Calculated properties

* the reaction AlH3(N(CH3)3)* → AlH2(N(CH3)3)* + H* on Al-terminated Al3Ti(110) precovered with 10.0 Cl per nm², 1.4 nm² cell: harmonic transition-state theory on RPBE//rev-vdW-DF2 (remark: the surface itself rearranges; an adsorbed state may be short-lived; it may split as it lands; the layer has a lower arrangement that the search missed; the layer rearranges into a higher form than its reference, and a lower one may exist; may include a further rebuilding of the surface; no saddle, and the path may rise further; may be too fast, as any rise to the separated fragments isn't counted; the reactant is unbound in this method, so this means little) log10(k$_1$/s⁻¹), forward step, T = 200 °C 7.4, log10(k$_1$/s⁻¹), forward step, T = 300 °C 8.4, log10(k$_1$/s⁻¹), forward step, T = 400 °C 9.1
* a-SiO$_2$ (free OH areal density 1.4 nm⁻²), one impact of a neutral 25 eV Kr atom, incident along the normal, aimed at a point 0.1 Å from the highest Si atom, on a line that passes 1.28 Å from O at the top and 1.96 Å from H 0.1 Å above the top, slab at 0 K, depths below the host's highest atom, negative above it: r2SCAN molecular dynamics (remark: the total energy wasn't well conserved; one trajectory, not a mean; a learned potential made the glass) kinetic energy of the substrate at t = 121.3 fs 10.61 eV, kinetic energy of the substrate at t = 161.8 fs 8.99 eV, kinetic energy of the substrate at t = 203.2 fs 8.18 eV, kinetic energy of the substrate at t = 284 fs 8.15 eV, kinetic energy of the substrate at t = 324.5 fs 7.97 eV, kinetic energy of the substrate at t = 365 fs 6.85 eV
* wet chemical oxidation of the Ge-Si bond in SiGe (cluster model Ge(SiH$_3$)(OH)$_2$-SiH$_3$) by aqueous H$_2$O$_2$, no further explicit waters, etchant at 1 mol/L, an alternative to the lowest path found, multistep oxidation: DLPNO-CCSD(T)/CBS//B3LYP-D4 plus ωB97M-V/SMD solvation (remark: this method missed its lab check; ωB97M-V's barriers for Ge and SiGe are far above those from measured etch rates) ΔG‡(25 °C, largest rise from reactants or any earlier minimum) 127.8 kJ/mol
* amorphous Si$_2$N$_2$O surface bearing 1.7 NH$_2$ groups, 3.4 OH groups and 3.4 NH groups per square nanometer, etch step (*NH)2(*O)Si(OH) + HF(g) → (*NH)2SiF(OH) + *OH (HF breaking the Si-O back bond), at the Si atom initially bonded to two O (1.62, 1.66 Å) and two N (1.70, 1.73 Å), 1.66 Å bond cleaved, 1.18 nm² surface cell: HSE06-D3(BJ)//r2SCAN+rVV10 (remark: its edge-sharing tetrahedra may be unusually reactive; one patch of a glass that a learned potential made; one site of one small amorphous model; the product has a lower form; the surface is metastable, as it has a lower form) calculated post-reaction thin-slab bandgap (products adsorbed, surface states included) 5.20 eV